Simulation summary

| formula | space group | case | functional | remark | result |
|---|---|---|---|---|---|
| La₅Tl₃ | C2/c, #15 | - | DFT-PBEsol | - | DOS within ~0.4 eV of EF 1.182 states/eV per atom |
| Ca₂Pd₂Bi | C2/c, #15 | (010)-oriented surface, t_film = 5.6 Å | DFT-HSE06 | - | calculated energy band gap 0.00 eV |
| Zn₂In₃AlO₈ | R-3m, #166 | Va_Zn⁰, 28-atom simulation cell, with respect to the elemental phases | DFT-HSE06 | - | formation energy E_f 6.73 eV |
| BaSnO₃ | I4/mcm, #140 | N_O (site 2 of 2), site fraction 1/18 | r2SCANh | - | total spin moment per cell 1 Bohr magnetons; max. atomic spin moment ms 0.596 Bohr magnetons |
| PrRuGe | P4/nmm, #129 | - | HSE03 | - | calculated energy band gap 0.00 eV |
| Ag₂HgGeSe₄ | I-42m, #121 | (100)-oriented surface, t_film = 8.8 Å | DFT-PBEsol | - | surface energy σ 0.43 J/m² |
| Cd₂Zn₈Se₃S₅Te₂ | C2, #5 | - | PBEsol0 | doubtful: it includes the strain energy of another functional's geometry | mixing enthalpy with respect to Imm2 CdZn₄Se₄Te and Imm2 CdZn₄S₄Te 6.480 meV atom⁻¹ |
| CdGePAs | Cc, #9 | S_P, site fraction 1/8 | DFT-HSE06 | doubtful: it includes the strain energy of another functional's geometry | substitutional energy 0.46 eV |
| CaAgCu3Ni | Cm | - | DFT-r2SCAN | - | average volume per atom 14.6 Å³ per atom |
| Cu₂PS₄ | I-42m, #121 | Sb_P, site fraction 1/8 | DFT-HSE06 | doubtful: it relaxed to a cell whose proportions differ from the given one's by over 8% | DOS within ~0.4 eV of EF 0.511 states/eV per atom |
| powellite (CaMoO₄) | - | (001)-oriented surface, t_film = 5.7 Å | DFT-HSE06 | - | conduction band minimum below the vacuum level 3.34 eV |
| CaNiIn4 | Cmcm | (110) surface, 12.7 Å film | PET-OMat-S (machine-learned potential) | - | surface energy σ 0.67 J/m² |
| MnCr₂O₈ | - | two-dimensional crystal | DFT-PBEsol | - | conduction band minimum below the vacuum level 7.19 eV |
| Ca₂Pt₆Si₃ | P31m, #157 | As_Si, site fraction 1/9 | r2SCAN+D3(BJ)-ATM | - | substitutional energy 0.64 eV |
| Zr₄SnC₂Se | P-6m2, #187 | Va_Zr⁰ (site 2 of 2), 32-atom simulation cell, with respect to the elemental phases | DFT-PBEsol | doubtful | formation energy E_f 4.89 eV |
| MgHg₄STe₄ | I-4m2, #119 | (100)-oriented surface, t_film = 9.1 Å | DFT-r2SCAN | - | surface energy σ 0.18 J/m² |